DFT results

- amorphous SiO2 with 4.1 OH per nm², reaction (O)2Hf(NEtMe)2* + H2O → (O)2Hf(NEtMe)(OH)* + HNEtMe (co-reactant's ligand exchange; following O-H* + Hf(NEtMe)4 → O-Hf(NEtMe)3* + HNEtMe and then O-H* + O-Hf(NEtMe)3* → (O)2Hf(NEtMe)2* + HNEtMe; the grafted Hf is bonded to two O of the surface), 1.45 nm² cell: r2SCAN+rVV10 (remark: this method missed its lab check on barriers; one patch of a glass that a learned potential made; the reference surface relaxed to a lower form) surface reaction barrier from the adsorbed reactant, E_act 0.22 eV, relative energy of the transition state (zero = separated reactants) -0.69 eV, reverse reaction barrier relative to the adsorbed product state 0.77 eV, overall barrier height, largest energy difference between any state and a later, higher one, counting desorption 1.17 eV
- amorphous InGaZnO4 of low density (4.75 g/cm³), O atom (bonded to 1 In, 1 Ga and 1 Zn; 3.66 Å from the defect) at interstitial H (charge -1; as a hydroxyl; nearest metals Ga at 2.3 Å, In at 2.6 Å, Zn at 3.0 Å, Ga at 3.1 Å and In at 3.1 Å): r2SCAN (remark: not checked against measurements; a learned potential made the glass; metals trap two of the electrons, and in HSE06 such forms are almost never as stable as charge +1; without the cell's charged background, about 0.2 eV higher per unit of positive charge; with the core hole its sign may differ) O 1s XPS binding energy shift (initial-state approximation) referenced to the mean of all O sites in the defect-free film -0.03 eV, O 1s binding energy shift without final-state effects, relative to the same atom in the absence of the defect -0.13 eV
- Si(100)-(2×1) surface made up of H–Si–Si–OH dimers with all OH groups on one side of the row, band of the antisymmetric C-H stretch of CH3 bonded to N (the higher in wavenumber of 2 such; 2 modes per cell) at the reacting site after the step O-H* + Hf(NEtMe)4 → O-Hf(NEtMe)3* + HNEtMe, supercell cross-section 1.2 nm²: PBEsol (remark: not checked against measurements; the product may have lower forms; rough, from few k-points) in-plane IR intensity per cell (x + y) 52 km/mol
- Ru(cyclo-CH2CHCHCHCHCH)(CO)3* → Ru(CO)3* + cyclo-CH2CHCHCHCHCH* on Ru(0001): harmonic transition-state theory on optB88-vdW//rev-vdW-DF2 (remark: the same calculation in rev-vdW-DF2 missed its lab check on barriers; the saddle is mainly another motion than the bond's breaking) log10 of the forward rate coefficient in s⁻¹ at 200 °C 13.0, log10 of the forward rate coefficient in s⁻¹ at 300 °C 13.1, log10 of the forward rate coefficient in s⁻¹ at 400 °C 13.1, log10(k_rev/s⁻¹) at 300 °C, per site at unit coverages 3.9
- amorphous HfO2 with 6.7 OH/nm², pivalic acid adsorbed, simulation cell cross-section 1.19 nm²: transition-state theory on ωB97M-V//r2SCAN+rVV10 (remark: not checked against measurements; one patch of a glass that a learned potential made) Arrhenius desorption activation energy of the intact molecule at 250 °C 1.51 eV, decadic logarithm of the molecular desorption rate constant in s⁻¹ at 150 °C 0.1, decadic logarithm of the molecular desorption rate constant in s⁻¹ at 250 °C 3.6, decadic logarithm of the molecular desorption rate constant in s⁻¹ at 350 °C 5.9, decadic logarithm of the molecular desorption rate constant in s⁻¹ at 450 °C 7.6
- gaseous Rh(N2), name: (dinitrogen)rhodium: ωB97M-V without VV10//ωB97X-D3(BJ) (remark: not checked against measurements) mean electronic polarisability at zero frequency 7.78 Å3
- α-Si3N4, Si-site Mg (MgSi), Wyckoff position 6c, coordinated by 4 N at an average distance of 1.73 Å, most favourable growth conditions, Δμ_Mg = -1.8 eV and Δμ_Si = -1.6 eV relative to the elemental phases: r2SCAN with HSE06 band edges + a polaron self-interaction correction (remark: not checked against measurements) formation energy in the -1 charge state with the Fermi level at the valence band maximum 6.21 eV
- an extra Sr atom in hydrogenated amorphous silicon nitride (SiN:H) with 20% H, charge 0, mean over cells: PBEsol on r2SCAN geometries (remark: not checked against measurements; the glass is a bond-switching model; a lower path may be missing; the guest binds to a flaw of the glass in some cells) activation barrier for moving 10 Å from the ground-state site 3.40 eV